Computed values

We ran hybrid DFT (HSE06) on La2W2C3 (No. 12) and found that its density of states within about 0.2 eV of the Fermi level is 0.238 states/eV per atom. When MnS2 (pyrite, Pa-3) is measured, the ordered moment is 5 μB (for Mn). We ran hybrid DFT (HSE06) on manganese disulfide (MnS2) (No. 166) and found that its largest spin moment on one atom is 3.371 μB. When dinickel germanide (Ni2Ge) (No. 189) is calculated with DFT (PBEsol), the calculated band gap is 0.0 eV. When cesium hexafluoromanganate(IV) (Cs2MnF6) (No. 164) (+2% (0001) biaxial strain, out-of-plane dimension fixed) is calculated with hybrid DFT (HSE06), the largest spin moment on one atom is 2.890 μB. When ScCuV2O7 (No. 5) is calculated with PET-OMat-S+D3(BJ) (machine-learned potential), the bulk modulus is 96 GPa. We ran MACE-MPA-0 (machine-learned potential) on Cd3MgS2Se2 (No. 65) (-0.5% [010] uniaxial strain) and found that its energy relative to the unstrained cell is 0.140 meV/atom and its uniaxial stress, positive in tension is -0.422 GPa. We ran HSE06+D3(BJ) on PtV2SnS8 (No. 10) and found that its magnetic moment is 0.2 μB/atom. When La4Zn4Al3In (No. 6) is calculated with DFT (r2SCAN), the density of states within about 0.4 eV of the Fermi level is 0.524 states/eV per atom. We ran SevenNet-0 (machine-learned potential) on Ti3B2O (No. 15) and found that its volume is 11 Å³/atom. We ran r²SCAN+D3(BJ) on C6H6O7 (No. 19) (1 GPa) and found that its calculated smallest direct gap is 4.901 eV. We ran HSE06+D3 on YSiTe3 (No. 162) and found that its calculated band gap is 1.5 eV. We ran MACE-MPA-0 (machine-learned potential) on cesium orthotitanate (Cs4TiO4) (No. 12) (remark: doubtful: it relaxed to a cell whose proportions differ from the given one's by over 8%) and found that its bulk modulus is 16 GPa.